According to HSE06 with spin–orbit coupling, p-type carriers in MgSiAsP [No. 24] has a Seebeck coefficient α for a doping density of 1e+18/cm³ at 900 K of 707 uV/K, a Seebeck coefficient α for a doping density of 1e+19/cm³ at 900 K of 510 uV/K, a Seebeck coefficient α for a doping density of 1e+20/cm³ at 900 K of 322 uV/K and a Seebeck coefficient α for a doping density of 1e+21/cm³ at 900 K of 158 uV/K.
At the HSE06 with spin–orbit coupling level, holes in Cu3SbS3 [P212121] shows a Seebeck coefficient α for a doping density of 1e+18/cm³ at 900 K of 747 uV/K, a Seebeck coefficient α for a doping density of 1e+19/cm³ at 900 K of 549 uV/K, a Seebeck coefficient α for a doping density of 1e+20/cm³ at 900 K of 352 uV/K and a Seebeck coefficient α for a doping density of 1e+21/cm³ at 900 K of 164 uV/K.
At the r2SCAN with spin–orbit coupling level, p-type carriers in cubic cesium tin bromide (remark: The undoped crystal's own electrons and holes change the coefficient by 10 μV/K or more up to 10¹⁸ per cm³ at 600 K and up to 10¹⁸ at 900 K, and the second set's often at heavier doping and lower temperature too. Those values hang on the gap, and on giving electrons and holes the same relaxation time. r2SCAN usually makes a gap too narrow. HSE06 gives these bands a gap of 0.34 eV) shows a Seebeck coefficient α for a doping density of 1e+18/cm³ at 900 K of 123 uV/K and a Seebeck coefficient α for a doping density of 1e+19/cm³ at 900 K of 127 uV/K.
According to r2SCAN with spin–orbit coupling, electrons in Sc2TeS2 [Immm] (remark: The undoped crystal's own electrons and holes change the coefficient by 10 μV/K or more up to 10¹⁸ per cm³ at 900 K, and the second set's often at heavier doping and lower temperature too. Those values hang on the gap, and on giving electrons and holes the same relaxation time. r2SCAN usually makes a gap too narrow. HSE06 gives these bands a gap of 1.43 eV) has a Seebeck coefficient α for a doping density of 1e+18/cm³ at 900 K of -598 uV/K, a Seebeck coefficient α for a doping density of 1e+19/cm³ at 900 K of -484 uV/K, a Seebeck coefficient α for a doping density of 1e+20/cm³ at 900 K of -293 uV/K and a Seebeck coefficient α for a doping density of 1e+21/cm³ at 900 K of -135 uV/K.
According to r2SCAN with spin–orbit coupling, n-type conduction in ZrMoO5 [No. 15] has a Seebeck coefficient α for a doping density of 1e+18/cm³ at 900 K of -712 uV/K, a Seebeck coefficient α for a doping density of 1e+19/cm³ at 900 K of -513 uV/K, a Seebeck coefficient α for a doping density of 1e+20/cm³ at 900 K of -318 uV/K and a Seebeck coefficient α for a doping density of 1e+21/cm³ at 900 K of -140 uV/K.
At the r2SCAN with spin–orbit coupling level, p-type carriers in monoclinic silver thiocyanate shows a Seebeck coefficient α for a doping density of 1e+18/cm³ at 900 K of 712 uV/K, a Seebeck coefficient α for a doping density of 1e+19/cm³ at 900 K of 514 uV/K, a Seebeck coefficient α for a doping density of 1e+20/cm³ at 900 K of 318 uV/K and a Seebeck coefficient α for a doping density of 1e+21/cm³ at 900 K of 135 uV/K.
At the HSE06 with spin–orbit coupling level, n-type conduction in rock-salt yttrium bismuthide shows a Seebeck coefficient α for a doping density of 1e+18/cm³ at 900 K of -19 uV/K, a Seebeck coefficient α for a doping density of 1e+19/cm³ at 900 K of -19 uV/K, a Seebeck coefficient α for a doping density of 1e+20/cm³ at 900 K of -19 uV/K and a Seebeck coefficient α for a doping density of 1e+21/cm³ at 900 K of -23 uV/K.
According to r2SCAN with spin–orbit coupling, electrons in HoPtBi [F-43m] (remark: The undoped crystal's own electrons and holes change the coefficient by 10 μV/K or more up to 10¹⁹ per cm³ at 300 K, up to 10²⁰ at 600 K and up to 10²⁰ at 900 K, and the second set's often at heavier doping and lower temperature too. Those values hang on the overlap, and on giving electrons and holes the same relaxation time. In the DFT code and without spin-orbit coupling, HSE06 gives these bands no gap) has a Seebeck coefficient α for a doping density of 1e+18/cm³ at 900 K of -59 uV/K, a Seebeck coefficient α for a doping density of 1e+19/cm³ at 900 K of -66 uV/K, a Seebeck coefficient α for a doping density of 1e+20/cm³ at 900 K of -113 uV/K and a Seebeck coefficient α for a doping density of 1e+21/cm³ at 900 K of -99 uV/K.
According to r2SCAN with spin–orbit coupling, electrons in Ba2InNbO6 [Fm-3m] has a Seebeck coefficient α for a doping density of 1e+18/cm³ at 900 K of -850 uV/K, a Seebeck coefficient α for a doping density of 1e+19/cm³ at 900 K of -651 uV/K, a Seebeck coefficient α for a doping density of 1e+20/cm³ at 900 K of -453 uV/K and a Seebeck coefficient α for a doping density of 1e+21/cm³ at 900 K of -256 uV/K.
At the HSE06 with spin–orbit coupling level, electrons in K2ZnBr4 [P21/m] shows a Seebeck coefficient α for a doping density of 1e+18/cm³ at 900 K of -511 uV/K, a Seebeck coefficient α for a doping density of 1e+19/cm³ at 900 K of -315 uV/K and a Seebeck coefficient α for a doping density of 1e+20/cm³ at 900 K of -138 uV/K.
According to r2SCAN with spin–orbit coupling, electrons in MgNb4O10 [P1] (remark: The undoped crystal's own electrons and holes change the coefficient by 10 μV/K or more up to 10¹⁹ per cm³ at 600 K and up to 10²⁰ at 900 K, and the second set's often at heavier doping and lower temperature too. Those values hang on the gap, and on giving electrons and holes the same relaxation time. r2SCAN usually makes a gap too narrow. HSE06 gives these bands a gap of 1.26 eV) has a Seebeck coefficient α for a doping density of 1e+18/cm³ at 900 K of -190 uV/K, a Seebeck coefficient α for a doping density of 1e+19/cm³ at 900 K of -234 uV/K, a Seebeck coefficient α for a doping density of 1e+20/cm³ at 900 K of -308 uV/K and a Seebeck coefficient α for a doping density of 1e+21/cm³ at 900 K of -147 uV/K.
According to HSE06 with spin–orbit coupling, p-type carriers in Ba3LaScS6 [No. 167] has a Seebeck coefficient α for a doping density of 1e+18/cm³ at 900 K of 796 uV/K, a Seebeck coefficient α for a doping density of 1e+19/cm³ at 900 K of 598 uV/K, a Seebeck coefficient α for a doping density of 1e+20/cm³ at 900 K of 400 uV/K and a Seebeck coefficient α for a doping density of 1e+21/cm³ at 900 K of 207 uV/K.